Computed values

Task: estimate the r²SCAN result for Pd2AgGa2 intermetallic (P4/mbm, No. 127).
Answer: wavelength (dip in reflectance) 660 nm and reflectance (dip in reflectance) 47 %

Task: estimate the r²SCAN result for Mn6FeRu intermetallic (Cmmm, No. 65).
Answer: wavelength (dip in reflectance) 720 nm and reflectance (dip in reflectance) 54 %

Task: estimate the r²SCAN result for calcium nickel phosphide (Ca3Ni2P3) (Cmcm, No. 63).
Answer: wavelength (dip in reflectance) 520 nm and reflectance (dip in reflectance) 37 %

Task: estimate the r²SCAN result for MgMoRu2 intermetallic (P4/mmm, No. 123).
Answer: wavelength (dip in reflectance) 460 nm and reflectance (dip in reflectance) 56 %

Q: What does r²SCAN give for magnesium indium silicide (Mg5In2Si2) (Cmce, No. 64)?
A: The wavelength (dip in reflectance) is 560 nm and the reflectance (dip in reflectance) is 61 %.

Q: What does r2SCAN+rVV10 give for Y6AuTe3Se2 (C2/m, No. 12)?
A: The wavelength (dip in reflectance) is 420 nm and the reflectance (dip in reflectance) is 23 %.

Task: estimate the r²SCAN result for La2Ir2Al intermetallic (Immm, No. 71).
Answer: wavelength (dip in reflectance) 530 nm and reflectance (dip in reflectance) 43 %

Q: What does r²SCAN give for Heusler Pd2HfAl (Fm-3m)?
A: The wavelength (dip in reflectance) is 560 nm and the reflectance (dip in reflectance) is 32 %.

Task: estimate the r²SCAN result for Ca2Ag3ZnSn4 intermetallic (P-4m2, No. 115).
Answer: wavelength (dip in reflectance) 560 nm and reflectance (dip in reflectance) 48 %

Task: estimate the r2SCAN+rVV10 result for SnSe3 (P21/m).
Answer: wavelength (dip in reflectance) 660 nm and reflectance (dip in reflectance) 45 %

Q: What does r²SCAN give for La2IrGa3 intermetallic (Fmmm, No. 69)?
A: The wavelength (dip in reflectance) is 550 nm and the reflectance (dip in reflectance) is 40 %.

Q: What does r²SCAN give for titanium iron telluride (Ti6FeTe2) (P-62m, No. 189)?
A: The wavelength (dip in reflectance) is 530 nm and the reflectance (dip in reflectance) is 50 %.

Q: What does r²SCAN give for scandium hafnium nitride (ScHf6N8) (Fm-3m, No. 225)?
A: The wavelength (dip in reflectance) is 490 nm and the reflectance (dip in reflectance) is 7 %.

Task: estimate the r²SCAN result for ScMgIn6 intermetallic (P4/mmm, No. 123).
Answer: wavelength (dip in reflectance) 430 nm and reflectance (dip in reflectance) 71 %

Task: estimate the r2SCAN+rVV10 result for molybdenum antimonide (MoSb) (P4/nmm, No. 129).
Answer: wavelength (dip in reflectance) 520 nm and reflectance (dip in reflectance) 53 %

Q: What does r²SCAN give for Ca2NiSn3 (Cm)?
A: The wavelength (dip in reflectance) is 500 nm and the reflectance (dip in reflectance) is 52 %.

Task: estimate the r²SCAN result for calcium palladium copper arsenide (Ca2PdCu3As4) (P-4m2, No. 115).
Answer: wavelength (dip in reflectance) 550 nm and reflectance (dip in reflectance) 32 %

Task: estimate the r²SCAN result for C15 GdFe2 (Fd-3m).
Answer: wavelength (dip in reflectance) 450 nm and reflectance (dip in reflectance) 50 %

Task: estimate the r²SCAN result for HfAg3Zn12 intermetallic (P4/mmm, No. 123).
Answer: wavelength (dip in reflectance) 400 nm and reflectance (dip in reflectance) 65 %

Q: What does r²SCAN give for Hf2AgIn3 (P4/mmm)?
A: The wavelength (dip in reflectance) is 490 nm and the reflectance (dip in reflectance) is 51 %.

Task: estimate the r2SCAN+U result for YAg3Ni4O12 (Im-3).
Answer: wavelength (dip in reflectance) 660 nm and reflectance (dip in reflectance) 28 %

Task: estimate the r²SCAN result for barium manganese germanide (BaMn2Ge2) (I4/mmm, No. 139).
Answer: wavelength (dip in reflectance) 480 nm and reflectance (dip in reflectance) 39 %

Q: What does r²SCAN give for barium tantalum oxide (Ba2Ta5O9) (P4/mmm, No. 123)?
A: The wavelength (dip in reflectance) is 390 nm and the reflectance (dip in reflectance) is 22 %.

Task: estimate the r²SCAN result for YCoAl3 intermetallic (Pnma, No. 62).
Answer: wavelength (dip in reflectance) 630 nm and reflectance (dip in reflectance) 41 %

Q: What does r²SCAN give for TiWZn intermetallic (P4/nmm, No. 129)?
A: The wavelength (dip in reflectance) is 560 nm and the reflectance (dip in reflectance) is 56 %.

Q: What does r²SCAN give for La2PdP2 (P63/mmc)?
A: The wavelength (dip in reflectance) is 420 nm and the reflectance (dip in reflectance) is 32 %.

Task: estimate the r²SCAN result for Sc4SnC2As (P-6m2, No. 187).
Answer: wavelength (dip in reflectance) 690 nm and reflectance (dip in reflectance) 50 %

Task: estimate the r²SCAN result for La2Ag4InAl3 intermetallic (P-4m2, No. 115).
Answer: wavelength (dip in reflectance) 410 nm and reflectance (dip in reflectance) 37 %

Q: What does r²SCAN give for CaZn3Si (Imma)?
A: The wavelength (dip in reflectance) is 670 nm and the reflectance (dip in reflectance) is 48 %.

Q: What does r²SCAN give for hafnium titanium gallium carbide (HfTi2GaC) (P4/mmm, No. 123)?
A: The wavelength (dip in reflectance) is 750 nm and the reflectance (dip in reflectance) is 41 %.

Task: estimate the r²SCAN result for strontium copper phosphide (Sr2Cu6P5) (I4/mmm, No. 139).
Answer: wavelength (dip in reflectance) 430 nm and reflectance (dip in reflectance) 39 %

Q: What does r²SCAN give for Y3PN5 (I4/mcm, No. 140)?
A: The wavelength (dip in reflectance) is 710 nm and the reflectance (dip in reflectance) is 8 %.